Calculated properties

| formula | symmetry | method | remark | average volume per atom [A^3/atom] |
|---|---|---|---|---|
| Ni$_{2}$CuIn | P4/mmm | PBEsol | - | 12.8 |
| Hf$_{6}$CrOsRu$_{4}$ | Immm | HSE06 | doubtful | 17.0 |
| Pd$_{5}$Ag$_{2}$Cu$_{2}$Sn$_{3}$ | Imm2 | PET-OMat-S (machine-learned potential) | - | 16.7 |
| ordered Al$_{0.25}$Ga$_{0.75}$N | Pmm2 | r2SCAN | - | 11.2 |
| Au$_{2}$ZnSnS$_{4}$ | I$\bar{4}$2m | r2SCAN | - | 22.6 |
| TlNbO$_{4}$ | P2/c | SevenNet-0 (machine-learned potential) | - | 13.2 |
| monoclinic ordered Sc4GeNSe1.5S0.5 | C2/m | r2SCAN | - | 18.0 |
| Co$_{2}$PtNi | Pmmm | PBEsol | - | 11.7 |